Formula, Symmetry, System, Functional, Remark, Result
hexagonal ReB2, -, "Mo incorporated on the Re sublattice, x_Mo = 25%", DFT-LDA, -, D(E) averaged from about 0.4 eV below to about 0.4 eV above EF 0.271 states/eV per atom
ordered W0.5Mo0.5SeTe, Pm, -, optB88-vdW, "doubtful: the average over energy may be far from the value at the Fermi level itself, and can even change the other way", D(E) averaged from about 0.4 eV below to about 0.4 eV above EF 0.305 states/eV per atom
SrCo2As2, I4/mmm, -, WC, -, D(E) averaged from about 0.4 eV below to about 0.4 eV above EF 0.754 states/eV per atom; spin polarisation near the Fermi level 14.89 %; max. atomic spin moment ms 0.478 μB
CoNi3Si8, P4/mmm, "Fe incorporated on the Ni sublattice (site 2 of 2), substitution level 1/12", DFT-LDA, -, D(E) averaged from about 0.4 eV below to about 0.4 eV above EF 0.174 states/eV per atom
NbWTe4, Cm, "P incorporated on the Te sublattice (site 2 of 4), substitution level 1/24", r2SCAN+rVV10, -, D(E) averaged from about 0.4 eV below to about 0.4 eV above EF 0.438 states/eV per atom
CdI2-type FeI2, -, "Zn incorporated on the Fe sublattice, substitution level 1/8", rev-vdW-DF2, -, D(E) averaged from about 0.4 eV below to about 0.4 eV above EF 0.942 states/eV per atom; spin polarisation near the Fermi level -10.88 %; total spin magnetic moment of the cell 3.985 μB; max. atomic spin moment ms 3.346 μB
AlAg, P4/mmm, -, DFT-LDA, -, "D(E) averaged from about 0.4 eV below to about 0.4 eV above EF 0.361 states/eV per atom; unscreened plasma energy averaged over polarisation directions 8.749 eV; basal-plane Drude plasma energy ħω_p 8.756 eV; ħω_p,c 8.734 eV; ⟨ρλ⟩ (orientational average) 7.794 10⁻¹⁶ Ω m²; resistivity–mean free path product in the basal plane 7.630 10⁻¹⁶ Ω m²"
ordered Sc0.5Al0.5Zr2N, P-6m2, -, PBE+rVV10L, -, D(E) averaged from about 0.4 eV below to about 0.4 eV above EF 0.681 states/eV per atom
Pt3NiAl6, P3m1, "Au incorporated on the Pt sublattice (site 2 of 3), substitution level 1/9", r2SCAN+SOC, -, D(E) averaged from about 0.4 eV below to about 0.4 eV above EF 0.188 states/eV per atom
MoGeSi, I4mm, -, r2SCAN+SOC, -, D(E) averaged from about 0.4 eV below to about 0.4 eV above EF 0.131 states/eV per atom
CuZnS2, P3m1, biaxially strained by +2% in the (0001) plane, r²SCAN, -, D(E) averaged from about 0.4 eV below to about 0.4 eV above EF 0.506 states/eV per atom
Pt3PdGe2Si2, Pm, -, DFT-LDA, -, D(E) averaged from about 0.4 eV below to about 0.4 eV above EF 0.263 states/eV per atom
L11 NiCu, -, "neutral Ni vacancy, periodic cell with 32 atoms", DFT-LDA, doubtful, D(E) averaged from about 0.4 eV below to about 0.4 eV above EF 0.929 states/eV per atom; spin polarisation near the Fermi level -9.68 %
ordered Hf0.5Zr0.5C, R-3m, "neutral C vacancy, periodic cell with 28 atoms", r²SCAN, -, D(E) averaged from about 0.4 eV below to about 0.4 eV above EF 0.164 states/eV per atom
GeSi5C5Sn, P3m1, "Bi incorporated on the Si sublattice (site 1 of 5), substitution level 1/20", DFT-LDA, -, D(E) averaged from about 0.4 eV below to about 0.4 eV above EF 0.149 states/eV per atom
Pt3Ni5Si8, Pm, "Mn incorporated on the Ni sublattice (site 5 of 5), substitution level 1/10", r²SCAN, -, D(E) averaged from about 0.4 eV below to about 0.4 eV above EF 0.285 states/eV per atom